non-crystalline Ga-Zn oxide of metal composition Ga:Zn = 1:5, O vacancy (charge +1; the missing O was bonded to 2 Ga and 1 Zn; nearest metals Ga at 1.4 Å, Ga at 1.7 Å, Zn at 2.6 Å, Zn at 3.1 Å and Zn at 3.2 Å)
functional: r2SCAN
remark: not checked against measurements; a learned potential made the glass; the structure isn't a minimum in HSE06; this form is never the stable one in HSE06
standard deviation of the full EPR spectrum due to In, Ga and H hyperfine splittings: 39.4 mT
residual In, Ga and H hyperfine-induced ESR width without the dominant nucleus (SD of the full spectrum about its centre): 24.9 mT
unpaired-spin participation ratio relative to the cell size (about 150 atoms): 0.062